Calculated properties

Q: What does r2SCAN+rVV10 give for BaMg12 in I4/mmm, tetragonal?
A: The K0 is 35 GPa.

Task: estimate the r2SCAN meta-GGA result for RuCu2Zn5 in I4/mmm (remark: the magnetic order is undecided).
Answer: magnetic moment per atom 0.1 μ_B/atom

Task: estimate the the study of doping limits (r2SCAN, against HSE06's band edges) result for In5S7Tl in P2_1/m, monoclinic.
Answer: n-type doping limit (E_CBM − EF) 0.06 eV

Task: estimate the HSE06 hybrid DFT result for O12Rb2Si4U in P-1, triclinic.
Answer: calculated VBM–CBM gap 4.8 eV

Q: What does HSE06 hybrid DFT give for Li16Mn7MoO48Te8 in R3, rhombohedral?
A: The atomic volume is 10 Å3/atom.

Q: What does r2SCAN+U+V give for MgVO3 in Cmcm (element: V)?
A: The mean Hubbard parameter U from r2SCAN linear-response calculations is 5.80 eV and the metal–ligand ⟨V⟩ (LR, r2SCAN) is 1.34 eV.

Task: estimate the r2SCAN meta-GGA result for B3BeHf2 in Pmm2, orthorhombic.
Answer: K0 221 GPa

Q: What does HSE06 hybrid DFT give for Ag2GeHgSTe3 in Cm, monoclinic?
A: The calculated direct band gap is 0.73 eV, the calculated density is 6.21 g/cm3 and the energy relative to the most stable decomposition products is 34 meV/atom.

Task: estimate the GGA-PBEsol result for GaSi31Ti16 in C2, monoclinic.
Answer: calculated VBM–CBM gap 0.0 eV

Task: estimate the a hydrogen-like model (on r2SCAN+rVV10's band mass) result for Br on Te's site in Bi2GeTe4 in R-3m (remark: a hydrogen-like estimate).
Answer: distance of the deepest charge transition level from the closer band edge, calculated with HSE06 0.00 eV and Br donor level below the conduction band minimum (HSE06) 0.00 eV

Q: What does r2SCAN meta-GGA give for Tm3Al5O12 garnet (remark: 4f moments left out)?
A: The magnetic moment per atom is 0.0 μ_B/atom.

Task: estimate the r2SCAN meta-GGA result for O12ReSc6 in R-3, rhombohedral.
Answer: rigidity modulus 72 GPa and Young modulus 190 GPa

Task: estimate the HSE06 hybrid DFT result for AlAsGa2Te3 in Cm, monoclinic.
Answer: calculated direct band gap 0.77 eV, calculated band gap with SOC 0.67 eV, calculated density 5.12 g/cm3 and energy relative to the most stable decomposition products 33 meV/atom

Task: estimate the r2SCAN meta-GGA result for CGaZr3 in Cmcm, orthorhombic.
Answer: rigidity modulus 94 GPa and Young modulus 230 GPa

Q: What does HSE06 hybrid DFT give for K2BaSnTe4 in I-42m?
A: The calculated direct band gap is 1.72 eV, the calculated band gap with SOC is 1.63 eV, the calculated density is 4.57 g/cm3 and the energy relative to the most stable decomposition products is 5 meV/atom.
In experiments on K2BaSnTe4 (cubic), the density is 4.745 g/cm³ (single crystal, calculated from X-ray cell).

Q: What does r2SCAN+rVV10 give for AsIn7S48Sb24 in Cm, monoclinic?
A: The atomic volume is 26 Å3/atom.